Calculated properties

PBEsol predicts that CdZn4S5 (cadmium zinc sulfide) [#160] (shear strain of +1.5% between the [0001] and [1-100] directions) has a CBM effective mass of 0.16 mₑ.
PBEsol gives SrCaPbTiO6 [#82] ((001)-plane biaxial strain: -2.25%) a CBM effective mass of 0.43 mₑ.